Calculations on K2HgSnSe4 [#121] with AMSET without the carriers' screening of phonons (r2SCAN's bands fitted to HSE06's, with spin-orbit coupling) yield a Fröhlich scattering fraction for electrons in the impurity-free crystal at 900 K of 95 %, a thermoelectric power factor (PF) anisotropy ratio, best/worst axis, with electron doping optimised for the best axis (AMSET, T = 900 K) of 3.3, an AMSET power factor at 900 K and optimal electron doping along the most favourable axis of 18.0 μW/(cm K²), a σ (AMSET, n_e = 10¹⁹ cm⁻³, T = 900 K) of 15 S/cm and a μ_e (n = 10¹⁹ cm⁻³, 900 K, AMSET) of 9 cm²/Vs.

With AMSET without the carriers' screening of phonons (r2SCAN's bands fitted to HSE06's, with spin-orbit coupling), we obtain for Y4Al4O11 [#1] a Fröhlich scattering fraction for electrons in the impurity-free crystal at 900 K of 98 %, a thermoelectric power factor (PF) anisotropy ratio, best/worst axis, with electron doping optimised for the best axis (AMSET, T = 900 K) of 1.8, an AMSET power factor at 900 K and optimal electron doping along the most favourable axis of 1.9 μW/(cm K²), a σ (AMSET, n_e = 10¹⁹ cm⁻³, T = 900 K) of 1 S/cm and a μ_e (n = 10¹⁹ cm⁻³, 900 K, AMSET) of 1 cm²/Vs.

Calculations on CuZn2AlS4 [#121] with AMSET without the carriers' screening of phonons (r2SCAN's bands fitted to HSE06's, with spin-orbit coupling) yield a Fröhlich scattering fraction for electrons in the impurity-free crystal at 900 K of 94 %, a thermoelectric power factor (PF) anisotropy ratio, best/worst axis, with electron doping optimised for the best axis (AMSET, T = 900 K) of 1.1, an AMSET power factor at 900 K and optimal electron doping along the most favourable axis of 5.8 μW/(cm K²), a σ (AMSET, n_e = 10¹⁹ cm⁻³, T = 900 K) of 66 S/cm and a μ_e (n = 10¹⁹ cm⁻³, 900 K, AMSET) of 41 cm²/Vs.

Calculations on Sc2MoO6 [P42/mnm] with AMSET without the carriers' screening of phonons (r2SCAN's bands fitted to HSE06's, with spin-orbit coupling) yield a Fröhlich scattering fraction for electrons in the impurity-free crystal at 900 K of 99 %, a thermoelectric power factor (PF) anisotropy ratio, best/worst axis, with electron doping optimised for the best axis (AMSET, T = 900 K) of 1.6, an AMSET power factor at 900 K and optimal electron doping along the most favourable axis of 2.8 μW/(cm K²), a σ (AMSET, n_e = 10¹⁹ cm⁻³, T = 900 K) of 1 S/cm and a μ_e (n = 10¹⁹ cm⁻³, 900 K, AMSET) of 1 cm²/Vs.